DFT results

| crystal | symmetry | method | mean separation ⟨d⟩ between hafnium and its 12 closest neighbors [Å] |
|---|---|---|---|
| Hf2NbPd15Si3 | Cmmm, no. 65 | DFT (r2SCAN) | 2.816 |